First-principles data

crystal, space group, system, method, remark, result
InGaZnO4 (IGZO), P2/m, "defect pair of aluminum substituting for gallium and interstitial oxygen, Ga and Zn ordered in rows, charge +1, spin 1/2, about Cs symmetry, nucleus: Ga with 5 O at 1.89 to 2.06 Å, 4.28 Å from the atom with the most spin", PBEsol on HSE06 geometries, -, ⁶⁹Ga quadrupole coupling constant 14.4 MHz; net spin within the atom's Voronoi cell 0.000 electrons
the (201) twin boundary in monoclinic HfO2, -, -, r2SCAN, -, r_max of interstitial sites (site centre to nearest nucleus) 2.35 Å
gaseous MgCp2(OH2), -, -, PBE0-D3(BJ), -, "r_min(Mg–C), centre to ligand 2.356 Å; longest Mg–C coordination distance at the Mg center 2.500 Å; R(Mg-O), central atom-ligand 2.121 Å; central Mg atomic charge from intrinsic atomic orbitals 1.76 e; Bader charge of the central Mg atom 1.74 e"
Al-Ir compound Al3Ir, P63/mmc, "(0001) single crystal, in-plane transport perpendicular to [11-20], fully diffuse surface scattering (p = 0)", r²SCAN + a Boltzmann size-effect model, not checked against measurements; its bulk resistivity comes from a calculation that missed its lab check; the lattice has imaginary phonons at 295 K in one or more functionals, resistivity at 295 K for a film thickness of 5 nm 69.0 μΩ·cm; resistivity at 295 K for a film thickness of 10 nm 47.2 μΩ·cm; resistivity at 295 K for a film thickness of 20 nm 35.1 μΩ·cm
MoCl4_ads + AlH2_ads → AlH2Cl_ads + MoCl3_ads over Mo(110), -, -, r²SCAN+rVV10//rev-vdW-DF2, "the same calculation in rev-vdW-DF2 missed its lab check; only an estimate, as no saddle converged", activation energy relative to the separately adsorbed reactants 0.80 eV
Ti-doped wurtzite ZnO with Ti on 4.17% of cation sites and charge-compensating vacancies on 4.17% of cation sites, -, "stress-free, Zn44Ti2O48 SQS supercell, one configuration", r2SCAN, not checked against measurements, a-axis length 3.243 Å; c 5.204 Å
"Si(100)-(2×1) with one OH and one H per dimer, all OH on the same side of the dimer row", -, "reaction O-H* + GaMe3 → O-GaMe2* + CH4 (first ligand exchange), surface cell area 1.18 nm²", ωB97M-V//r²SCAN+rVV10 with a CCSD(T) cluster correction, not checked against measurements, "precursor-state adsorption energy before reaction (negative = bound) -0.95 eV; overall reaction energy, from separated reactants to separated products -1.69 eV; reaction energy ΔE, separated reactants → adsorbed products (before desorption) -1.58 eV"
bare Mo(110) versus amorphous SiO2 with 4.1 OH per nm², -, "initial uptake of MoCl5 after the inhibitor acetylacetone (enol) (100 Pa; a full layer wherever it stays), precursor at 10 Pa", transition-state theory on rev-vdW-DF2//r²SCAN+rVV10 (no better than guessing on published processes), "this method missed its lab check on sticking probabilities; first steps on ideal surfaces, not a film's selectivity; one patch of a glass that a learned potential made; the limits are for a further step that takes 1 s or no time; the slab has a lower form; this approach missed its lab check on selectivity; uptake on Mo(110) is rough; uptake on SiO2 may be too low", "lower bound on the orders of magnitude by which uptake is faster on Mo(110) than on SiO2 at 250 °C -6.0; lower bound on the orders of magnitude by which uptake is faster on Mo(110) than on SiO2 at 400 °C -7.7; lower bound on the orders of magnitude by which uptake is faster on Mo(110) than on SiO2 at 550 °C -8.8; log10(uptake rate on Mo(110) / uptake rate on SiO2) at 250 °C, upper limit 2.0; log10(uptake rate on Mo(110) / uptake rate on SiO2) at 400 °C, upper limit -1.2; log10(uptake rate on Mo(110) / uptake rate on SiO2) at 550 °C, upper limit -1.1"
an isolated pair of neutral H and Ga atoms, -, "lowest electronic state found, relative to the separate atoms", scalar-relativistic Hartree-Fock, not checked against measurements, interaction energy at a separation of 1.2 Å 0.193 eV; interaction energy at a separation of 1.3 Å -0.886 eV
gas-phase reaction SiI3CH3 → SiI2CH3 + I, -, -, a collision-limit estimate on ωB97M-V//PBE0-D3(BJ) with Lindemann falloff, not checked against measurements, "log10(k_max / s⁻¹) at 300 °C in 100 Pa N2, with k_max an upper bound on the rate constant -8.8"
reaction Ti(N(CH3)2)2Cl2* + H* → Ti(N(CH3)2)2Cl* + HCl* on C54-TiSi2(111), -, -, non-spin-polarized r²SCAN+rVV10//rev-vdW-DF2, the same calculation in rev-vdW-DF2 missed its lab check; these minima needn't be the lowest, "activation barrier of the forward step, referenced to the local minimum just before the saddle point 1.933 eV; reverse barrier from the local minimum just after the transition state 0.456 eV"
a single Co adatom on Cu(100) with a quarter monolayer of I, -, -, r²SCAN+rVV10, the added element's arrangement is assumed, "shortest adatom–Cu bond length at the global-minimum site 2.45 Å; adatom z coordinate at its ground-state site, with the clean surface's topmost atom at z = 0 -0.41 Å; net Bader charge at the lowest-energy adsorption site 0.36 e; Hirshfeld spin moment (absolute value) of the adsorbed atom at its global-minimum adsorption site 1.93 μB"
a-Al2O3 slab with 7.2 surface OH per nm², -, "reaction O-H* + PCl3 → O-PCl2* + HCl, 1.11 nm² surface unit cell", r²SCAN+rVV10, this method missed its lab check on barriers; a lower path may exist; includes a surface proton's move; one patch of a glass that a learned potential made; other bonds change too; the slab has a lower form, activation barrier relative to the adsorbed state 0.82 eV
wurtzite AlN with Zn on 8.33% of the cation sites and Si on 8.33% of the cation sites, -, "(0001) film at -3% biaxial strain, one quasi-random Al40Zn4Si4N48 cell, uniform polarization reversal through the layered hexagonal structure", r²SCAN+rVV10, -, average relative displacement of anions and cations on polarization reversal 1.293 Å; effective charge of an anion over its travel -2.90 e
the gas-phase dissociative ionization e⁻ + InMe2(tBu) → InMe(tBu)⁺ + CH3 + 2 e⁻, -, -, B2GP-PLYP-D3(BJ)//ωB97X-D3(BJ), not checked against measurements, thermochemical threshold Eth(0 K) 8.17 eV
a-SiO2 slab with 4.1 surface OH per nm², -, "reaction [CH3O3S]* + Ru(EtCp)2 → EtCp* + [CH3O3S]Ru(EtCp) (Ru(EtCp)2 = bis(ethylcyclopentadienyl)ruthenium) at a full inhibitor layer of methanesulfonic acid (bound by MeSO3H + OH* → CH3SO3* + H2O; 3.4 per nm²), in-plane cell area 1.45 nm², pressure of the gas 10 Pa", transition-state theory on optB88-vdW//r²SCAN+rVV10, "not checked against measurements; from a constrained structure, not a true saddle; one patch of a glass that a learned potential made; the constraint may raise the top; the slab has a lower form; with estimated vibrations", "log10 of the site-normalized net reaction rate in s⁻¹ at 150 °C, with competing channels neglected -33.7; log10 of the site-normalized net reaction rate in s⁻¹ at 250 °C, with competing channels neglected -27.9; log10 of the site-normalized net reaction rate in s⁻¹ at 350 °C, with competing channels neglected -23.9"